Compound, Symmetry, Method, Result
Pt3Hg2Zn, P4/mmm, r2SCAN, crystal density 17.71 g/cm3; formation energy with respect to competing phases 76 meV atom⁻¹; cohesive energy per atom 3.44 eV/atom; DOS at the Fermi level 0.244 per eV per atom
Hg3(SO4)S2, R3m, HSE06, computed electronic band gap 3.70 eV